Simulation summary

Calculations on MeNH2 adsorbed on bare Ru(0001) (coverage 0.99 × 10¹⁴ cm⁻², molecular state) with rev-vdW-DF2 (remark: the same calculation in r2SCAN+rVV10 missed its lab check) yield an adsorption energy (negative if bound) of -1.38 eV.
Calculations on SiHCl3 adsorbed on Co/Si-terminated CoSi2(110) with RPBE//rev-vdW-DF2 (remark: the same calculation in rev-vdW-DF2 missed its lab check; some starts fell apart, so it may be short-lived) yield an adsorption energy E_ads (negative = bound) of 0.24 eV and an E_form (ref. HCl(g), SiH4(g), H2(g)) of -1.90 eV.
Calculations on NF3 on mono-Cl-terminated Si(100)-(2×1), both dimer atoms carrying one Cl each (coverage 0.85 × 10¹⁴ cm⁻², molecular state) with ωB97M-V//r²SCAN+rVV10 (remark: not checked against measurements; at best metastable, as a reacted form is lower in r2SCAN+rVV10) yield an adsorption energy (negative if bound) of -0.16 eV.
With r²SCAN+rVV10, we obtain for TiCl4 adsorbate on a hydroxylated monoclinic ZrO2(-111) surface with a bridging OH coverage of 4.5 per nm² (coverage 0.75 × 10¹⁴ cm⁻², molecular state) (remark: not checked against measurements; a bond of the surface opens) an adsorption energy (negative if bound) of -2.87 eV.
Calculations on RuO4 on hydroxylated bixbyite Y2O3(111) with 3.1 bridging OH per nm² (coverage 0.52 × 10¹⁴ cm⁻², molecular state) with rev-vdW-DF2//r²SCAN+rVV10 (remark: not checked against measurements; the gap nearly closes, so it's sensitive to the cell and method) yield an adsorption energy (negative if bound) of -1.31 eV.
With r²SCAN+rVV10//rev-vdW-DF2, we obtain for AlH2(acac) adsorbed on Cu(111) (acac: acetylacetonate) (remark: the same calculation in rev-vdW-DF2 missed its lab check; some starts fell apart, so it may be short-lived) an adsorption energy E_ads (negative = bound) of -1.91 eV and a formation energy taking Al(s), CH4(g), H2O(g) and H2(g) as the reference states of 3.02 eV.
Calculations on TiCl4 adsorbed on the Si-terminated TiSi(210) surface (b < c < a) with optB88-vdW//rev-vdW-DF2 (remark: the same calculation in rev-vdW-DF2 missed its lab check) yield an adsorption energy E_ads (negative = bound) of -2.43 eV and an energy of formation from Ti(s), HCl(g) and H2(g) of -7.49 eV.
Calculations on CH2CCH2 adsorbate on RuAl(100), Al-terminated with optB88-vdW//rev-vdW-DF2 (remark: the same calculation in rev-vdW-DF2 missed its lab check) yield an adsorption energy E_ads (negative = bound) of -1.83 eV and an E_f (vs. CH4(g), H2(g)) of 2.82 eV.
With vdW-DF2, we obtain for aniline on the clean Ni(111) surface (coverage 1.20 × 10¹⁴ cm⁻², molecular state) (remark: the same calculation in r2SCAN+rVV10 missed its lab check) an adsorption energy (negative if bound) of -0.87 eV.
With rev-vdW-DF2//r²SCAN+rVV10, we obtain for O3 adsorbed on bare Ge(100), with buckled dimers (p(2×2)) (coverage 0.78 per nm², intact) (remark: the same calculation in r2SCAN+rVV10 missed its lab check; at best metastable, as a reacted form is lower in r2SCAN+rVV10) an adsorption energy (negative if bound) of -3.27 eV.
With HSE06-D3//r²SCAN+rVV10, we obtain for isobutane adsorbed on α-cristobalite SiO2(101) with 4.9 single silanols per nm² (coverage 0.61 × 10¹⁴ cm⁻², molecular state) (remark: the same calculation in r2SCAN+rVV10 missed its lab check) an adsorption energy (negative if bound) of -0.40 eV.
Calculations on SnCl4 on clean α-Al2O3(0001) (coverage 0.73 × 10¹⁴ cm⁻², molecular state) with RPBE-D3//r²SCAN+rVV10 (remark: not checked against measurements; partly dissociated, with a bond stretched by over 18%; at best metastable, as a reacted form is lower in r2SCAN+rVV10) yield an adsorption energy (negative if bound) of -2.21 eV.
With HSE06-D3//r²SCAN+rVV10, we obtain for AlMe3 adsorbed on bare wurtzite ZnO(10-10) (coverage 0.75 × 10¹⁴ cm⁻², molecular state) (remark: not checked against measurements; counts from the monomer, though the vapour can be largely dimers; at best metastable, as a reacted form is lower in r2SCAN+rVV10) an adsorption energy (negative if bound) of -2.57 eV.
With RPBE-D3//r²SCAN+rVV10, we obtain for RuCp2 adsorbed on bare monoclinic HfO2(-111) (coverage 0.76 × 10¹⁴ cm⁻², molecular state) (remark: not checked against measurements) an adsorption energy (negative if bound) of -0.76 eV.
Calculations on the B2H6/anatase TiO2(101) adsorption system with a bare substrate (coverage 0.86 × 10¹⁴ cm⁻², molecular state) with RPBE-D3//r²SCAN+rVV10 (remark: not checked against measurements) yield an adsorption energy (negative if bound) of -0.41 eV.
With RPBE//rev-vdW-DF2, we obtain for Hacac* on Mo(111) (Hacac: acetylacetone (enol)) (remark: the same calculation in rev-vdW-DF2 missed its lab check) an adsorption energy E_ads (negative = bound) of -0.76 eV and an E_form (ref. CH4(g), H2O(g), H2(g)) of 5.36 eV.
With r²SCAN+rVV10, we obtain for trisilylamine adsorbed on β-Si3N4(0001) with 6.0 NH2 and 6.0 NH per nm² (coverage 0.67 × 10¹⁴ cm⁻², molecular state) (remark: not checked against measurements) an adsorption energy (negative if bound) of -0.48 eV.
With optB88-vdW//rev-vdW-DF2, we obtain for Ti(N(CH3)2)4 adsorbed on the Al-terminated Al3Ti(110) surface (remark: the same calculation in rev-vdW-DF2 missed its lab check) an adsorption energy E_ads (negative = bound) of -1.66 eV and a formation energy taking Ti(s), CH4(g), NH3(g) and H2(g) as the reference states of 3.80 eV.
With RPBE//rev-vdW-DF2, we obtain for Ir(211) with adsorbed BHF2 (remark: the same calculation in rev-vdW-DF2 missed its lab check; some starts fell apart, so it may be short-lived) an adsorption energy E_ads (negative = bound) of 0.12 eV and an E_form (ref. HF(g), BH3(g), H2(g)) of -2.60 eV.
With rev-vdW-DF2//r²SCAN+rVV10, we obtain for HfCl4 adsorbate on the (010) face of fluorinated β-Ga2O3, 2.9 terminal F/nm² and 8.7 bridging F/nm² (coverage 0.73 × 10¹⁴ cm⁻², molecular state) (remark: not checked against measurements; the surface is metastable, as it has a lower form; at best metastable, as a reacted form is lower in r2SCAN+rVV10; a bond of the surface opens) an adsorption energy (negative if bound) of -1.60 eV.
With r²SCAN+rVV10//rev-vdW-DF2, we obtain for CH3C(CH3)NH adsorbate on Al3Ta(110), Al-terminated (remark: the same calculation in rev-vdW-DF2 missed its lab check) an adsorption energy E_ads (negative = bound) of -1.35 eV and an E_form (ref. CH4(g), NH3(g), H2(g)) of 2.17 eV.
With RPBE-D3//r²SCAN+rVV10, we obtain for atomic F adsorbed on bare tetragonal SrTiO3(001), TiO2-ended (coverage 0.83 per nm²) (remark: not checked against measurements; a self-trapped state could be lower; the gap nearly closes, so it's sensitive to the cell and method; the real surface's reconstruction is left out) an adsorption energy (negative if bound) of -3.55 eV and an energy of adsorption from half an isolated F2 molecule of -2.57 eV.
With rev-vdW-DF2, we obtain for Rh(acac)(CO)2 adsorbed on Rh(111) precovered with 3.8 NH per nm² (1.57 nm² cell, acac: acetylacetonate) (remark: this method missed its lab check on clean surfaces) an adsorption energy E_ads (negative = bound) of -2.84 eV and a ΔE_ads relative to the clean surface (positive = weaker adsorption) of 0.44 eV.
With rev-vdW-DF2, we obtain for SiH3N(C(CH3)(NCH(CH3)2))(CH(CH3)2)* on NiSi2(111) (Si termination) (remark: this method missed its lab check) an adsorption energy E_ads (negative = bound) of -0.65 eV and a formation energy w.r.t. CH4(g) + NH3(g) + SiH4(g) + H2(g) of 5.83 eV.
Calculations on Ta(NMe2)5 adsorbed on bare C54-TiSi2(001) (coverage 0.64 × 10¹⁴ cm⁻², molecular state) with r²SCAN+rVV10 (remark: not checked against measurements; the thin slab distorts; the surface is metastable, as it has a lower form; at best metastable, as a reacted form is lower in r2SCAN+rVV10) yield an adsorption energy (negative if bound) of -1.59 eV.
Calculations on adsorbed MoO2Cl2 on the Si0.5Ge0.5(100)-2×1 surface with singly H-terminated dimers (one H per dimer atom) (coverage 0.82 × 10¹⁴ cm⁻², molecular state) with HSE06-D3//r²SCAN+rVV10 (remark: not checked against measurements; one random arrangement of the alloy; at best metastable, as a reacted form is lower in r2SCAN+rVV10) yield an adsorption energy (negative if bound) of -0.67 eV.
Calculations on surface-bound SiI3N(CH3)2 on silicon-terminated tetragonal MoSi2(112) with optB88-vdW//rev-vdW-DF2 (remark: the same calculation in rev-vdW-DF2 missed its lab check) yield an adsorption energy E_ads (negative = bound) of -1.28 eV and a formation energy referenced to gas-phase CH4, NH3, SiH4, HI and H2 of -2.04 eV.
With HSE06-D3//r²SCAN+rVV10, we obtain for aniline adsorbed on amorphous InGaZnO4 with 6.9 OH per nm² (coverage 0.86 × 10¹⁴ cm⁻², molecular state) (remark: not checked against measurements; one small patch, and a learned potential made the glass; the surface is metastable, as it has a lower form) an adsorption energy (negative if bound) of -1.20 eV.
Calculations on aniline adsorbed on 4H-SiC(0001), with one H on each top Si atom (coverage 1.02 × 10¹⁴ cm⁻², molecular state) with r²SCAN+rVV10 (remark: not checked against measurements) yield an adsorption energy (negative if bound) of -0.46 eV.
Calculations on SiH3F adsorbed at the Si-terminated (011) face of MnP-structured RhSi, with axes b < a < c with r²SCAN+rVV10//rev-vdW-DF2 (remark: the same calculation in rev-vdW-DF2 missed its lab check; some starts fell apart, so it may be short-lived) yield an adsorption energy E_ads (negative = bound) of -0.89 eV and an E_form (ref. HF(g), SiH4(g), H2(g)) of -2.04 eV.
Calculations on MeCHO adsorbed on bare TiN(100) (coverage 0.86 × 10¹⁴ cm⁻², molecular state) with rev-vdW-DF2 (remark: the same calculation in r2SCAN+rVV10 missed its lab check) yield an adsorption energy (negative if bound) of -1.05 eV.